Calculated properties

At the HSE level, rock-salt zinc oxide (uniaxial [001] strain of +1%, laterally clamped) shows a calculated smallest direct gap of 3.787 eV, an energy relative to the unstrained cell of 0.748 meV/atom and a uniaxial stress, positive in tension of 2.410 GPa. Measurements on unstrained ZnO (P63mc) find a band gap of 3.37 eV (300 K).

According to HSE, PZT 50/50 (#8) (biaxially strained by -4.5% in the (010) plane) has a lowest optical phonon at the zone centre (negative if imaginary) of 19.05 cm⁻¹.

At the SevenNet-0 (machine-learned potential) level, potassium sodium niobate (#6) (biaxially strained by -1.5% in the (001) plane) (remark: doubtful) shows an energy relative to the unstrained cell of 2.729 meV/atom and a mean in-plane stress, positive in tension of -2.027 GPa.

According to r²SCAN, YMo2Si2C (P4/mmm) has a resistivity from phonons at 300 K (in the basal plane) of 58.25 μΩ cm, a resistivity from phonons at 300 K (along c) of 60.57 μΩ cm, an electron-phonon coupling constant λ of 0.906 and an electrons' mean free path at 300 K of 3.041 nm.

At the PET-OMat-S (machine-learned potential) level, ClLi4N (#166) (biaxially strained by +1% in the (0001) plane) shows a mean lattice thermal conductivity at 300 K of 2.199 W/(m K), a lattice thermal conductivity across the c axis at 300 K of 2.453 W/(m K), a lattice thermal conductivity along the c axis at 300 K of 1.691 W/(m K) and a mean lattice thermal conductivity at 300 K with a single isotope of each element of 2.219 W/(m K).

At the GFN1-xTB (tight binding) level, GeSi2Sn3 (#44) (biaxially strained by -1.5% in the (001) plane) (remark: without LO-TO splitting) shows a top optical phonon of 400 cm-1.

According to GGA-PBEsol, Ti4GaSn (C2/m) has a bulk modulus of 127 GPa.

At the r²SCAN level, CdHg4La (#123) (using the Mg4LaCd cell parameters) shows a mean distance to the nearest neighbour of 3.149 Å and a mean distance from the Hg site to its 13 nearest neighbours of 3.325 Å.

At the r²SCAN level, BiSc2Se (#166) (remark: without LO-TO splitting) shows a top optical phonon of 224 cm-1.

At the MACE-MPA-0 (machine-learned potential) level, AgCLa2 (#166) shows an elastic constant C44 of 22.31 GPa, a Poisson's ratio (Hill average) of 0.320, a longitudinal speed of sound in a polycrystal of 3.105 km/s, a transverse speed of sound in a polycrystal of 1.599 km/s and an elastic Debye temperature of 182.4 K.

At the SevenNet-l3i5 (machine-learned potential) level, Gd3Na2RbS6 (#12) shows a bulk modulus of 42 GPa.

At the HSE level, Ga2NiSe4 (#82) shows a largest spin moment on one atom of 1.460 μB.

According to DD-RSH-CAM, hafnium trisulfide (#11) (uniaxial [100] strain of +3%, laterally clamped) has a calculated band gap of 2.21 eV. When unstrained HfS3 (ZrSe3 type, P21/m) is measured, the optical gap is 1.95 eV (diffuse reflectance spectroscopy).

At the r²SCAN level, cesium nitrate (#59) (biaxially strained by +2% in the (100) plane) shows a lattice constant a of 5.514 Å, a lattice constant b of 6.296 Å, a lattice constant c of 5.187 Å, a density of 3.595 g/cm³, a mean distance to the nearest neighbour of 1.652 Å and a shortest distance from N to its first shell of neighbours of 1.254 Å. As measured, unstrained CsNO3 (P31) has a density of 3.68 g/cm³ (288 to 298 K).

At the rSCAN level, AcAg2BS3Se (#1) (remark: doubtful: it includes the strain energy of another functional's geometry) shows an energy of formation of -0.98 eV/atom.

At the HISS+SOC level, YAuSi (P63mc) shows a calculated band gap of 0.00 eV.

According to HSE06+BSE, MgO2Zn (#164) (uniaxial [0001] strain of +1%, laterally clamped) has a refractive index at 589 nm with excitons of 1.965.

At the rVV10 level, 2H-tungsten ditelluride (#194) shows an energy of formation of 0.03 eV/atom. In experiments on WTe2 (Pmn21), the formation enthalpy is -38 kJ/mol, or -0.131 eV/atom (single crystal, 298.15 K, fluorine combustion calorimetry).

At the HSE level, Al2AsSb (#156) (biaxially strained by -3.6% in the (10-10) plane) shows a calculated smallest direct gap of 0.578 eV.

At the r2SCAN+D3(BJ) level, AgCuAl2S4 (I-42m) shows a volume of 19.4 Å³/atom.

At the PET-OMAD-S (machine-learned potential) level, Cu2InLaO4 (#10) (remark: doubtful: the cell and its end members may not have kept one structure) shows an energy of mixing from LaCuO2 and InCuO2 in the R-3m structure of 40.96 meV/atom.

According to HSE06+D3(BJ), GaInTe2 (#156) (biaxially strained by -1.2% in the (0001) plane) has a calculated band gap of 0.81 eV.

At the SevenNet-0 (machine-learned potential) level, As2Cs2K2Zn (#166) shows a shear modulus (Hill average) of 5.88 GPa, a Young's modulus (Hill average) of 15.08 GPa, an elastic constant C11 of 18.11 GPa, an elastic constant C12 of 7.33 GPa, an elastic constant C13 of 5.93 GPa and an elastic constant C33 of 31.27 GPa.

According to LDA, CuMgRuSc (#216) has a calculated band gap of 0.00 eV.